Calculations on tetragonal SrNbO3 with DFT (PBEsol) yield a density of states within about 0.4 eV of the Fermi level of 0.273 states/eV per atom.
Calculations on a neutral vacant nickel site (next to 6 Au and 6 Ni) in trigonal Ni7Au2 in P-31m, trigonal (27-atom host supercell, Au-rich regime) with PET-OMat-S (machine-learned potential) yield a defect formation energy of 0.8 eV.
Calculations on trigonal Li3PrSb2 in P-3m1, trigonal with DFT (LDA) yield a density of states within about 0.2 eV of the Fermi level of 2.446 states/eV per atom, a spin polarisation near the Fermi level of 94.26 % and a largest spin moment on one atom of 2.453 μB.
With hybrid DFT (HSE06), we obtain for Ag3TeSe3Br in R3m a lattice constant a of 8.236 Å and a lattice constant c of 11.96 Å.
Calculations on Au substituting for Co (site 1 of 2) in MgCo6Zn6 in C2/m (1 in 12) with hybrid DFT (HSE06) yield a density of states within about 0.4 eV of the Fermi level of 0.233 states/eV per atom, a spin polarisation near the Fermi level of 20.00 %, a net spin moment of the cell of 18.95 μB and a largest spin moment on one atom of 1.916 μB.
With DFT (PBEsol), we obtain for a neutral Fr vacancy in FrGaP in Immm (30-atom cell) a density of states within about 0.4 eV of the Fermi level of 0.230 states/eV per atom.
With DFT (PBEsol), we obtain for a sheet of Pd3NiSe8 in C2/m (2 layers) a density of states within about 0.2 eV of the Fermi level of 0.427 states/eV per atom.
Calculations on the (10-10) facet of hexagonal NbMoSi in P-62m, hexagonal (d_slab = 17.9 Å) with DFT (LDA) (remark: doubtful: it includes the strain energy of another functional's geometry) yield a surface energy of 3.0 J/m².
Calculations on a neutral sulfur antisite on the tellurium site in a sheet of Bi2STeI2 (36-atom simulation cell) with hybrid DFT (HSE06) yield a calculated widest gap near the Fermi level of 2.029 eV and a calculated gap between filled and empty levels of 2.029 eV.
With DFT (r2SCAN), we obtain for the (0 0 1) facet of monoclinic BaSnCuSe3 in P2_1/m, monoclinic (d_slab = 8.6 Å) (remark: doubtful: the cells may differ in a second way, such as a distortion that only some of them made, so their differences needn't come from the stated change) a surface energy of 0.3 J/m².
With hybrid DFT (HSE06), we obtain for a neutral vacant iodine site in trigonal TlMnSbI6 in P312, trigonal (27-atom simulation cell) (remark: doubtful: the moment doesn't fit the electron count, so bands are partly filled on this k-mesh) a calculated widest gap near the Fermi level of 1.193 eV, a calculated gap between filled and empty levels of 0.000 eV, a net spin moment of the cell of 15 μB and a largest spin moment on one atom of 4.701 μB.
Calculations on the (10-10) facet of trigonal Sc2Pd3Al in P-3m1, trigonal (d_slab = 7.8 Å) with r2SCAN+D3(BJ) yield a surface energy of 1.9 J/m².